r2SCAN+D3(BJ) gives an iodine dopant on a sulfur site (site 1 of 4) in SeS2 (P1) (dopant: I, 12.5%) a relative change in mean atomic volume of 3.377 %.
DFT-r2SCAN predicts that a copper dopant on a cobalt site (next to 8 Co and 4 Nb) in TaNbCo5Ni (P4/mmm) (1 in every 20 substituted) (remark: doubtful: the cells may be in different spin or electronic states, so their differences needn't come from the stated change) has a relative change in mean atomic volume of 1.460 %.
r2SCAN+rVV10 predicts that Ge substituting for C in rhombohedral graphite (C) (R-3m) (1 in 50) (remark: doubtful: the k-mesh, or the interpolation on it, may be too coarse) has a relative change in mean atomic volume of 4.081 %.
r2SCAN+rVV10 gives a gold dopant on a boron site (site 1 of 2) in BN (P-6m2) (dopant: Au, 12.5%) (remark: doubtful) a relative change in mean atomic volume of 8.647 %.
r2SCAN+rVV10 predicts that a palladium dopant on a sulfur site in SO3 (P21/c) (1 in every 8 substituted) has a relative change in mean atomic volume of -0.499 %.
r2SCAN+rVV10 predicts that a beryllium dopant on a platinum site in 1T-PtS2 (P-3m1) (1 in every 9 substituted) (remark: doubtful: the k-mesh, or the interpolation on it, may be too coarse) has a relative change in mean atomic volume of -5.717 %.
DFT-r2SCAN gives a zinc dopant on an aluminum site in beta-LiAlH4 (dopant: Zn, 25%) (remark: doubtful) a relative change in mean atomic volume of -1.989 %.
DFT-PBEsol predicts that Au substituting for Cu (site 2 of 2) in LaAgCu2F8 (C2) (1 in 4) has a relative change in mean atomic volume of 1.415 %.
DFT-r2SCAN predicts that a zinc dopant on a magnesium site (site 5 of 5) in Mg15Co (P-6m2) (1 in every 45 substituted) (remark: doubtful: the cells may be in different spin or electronic states, so their differences needn't come from the stated change) has a relative change in mean atomic volume of -0.335 %.
DFT-r2SCAN gives a nickel dopant on a mercury site in stannite-type Cu2HgSnTe4 (1 in every 4 substituted) (remark: doubtful: the k-mesh, or the interpolation on it, may be too coarse) a relative change in mean atomic volume of -3.252 %.
DFT-r2SCAN predicts that a palladium dopant on a cobalt site in B2 CoGa (Pm-3m) (1 in every 16 substituted) (remark: doubtful: the cells may be in different spin or electronic states, so their differences needn't come from the stated change) has a relative change in mean atomic volume of 2.856 %.
DFT-r2SCAN predicts that a phosphorus dopant on an oxygen site (site 2 of 4) in ScTaO4 (Pmn21) (1 in every 16 substituted) (remark: doubtful) has a relative change in mean atomic volume of -3.089 %.
DFT-r2SCAN predicts that a cadmium dopant on a silver site in KAgF6 (R-3m) (1 in every 4 substituted) (remark: doubtful: two programs disagree under PBEsol) has a relative change in mean atomic volume of 1.214 %.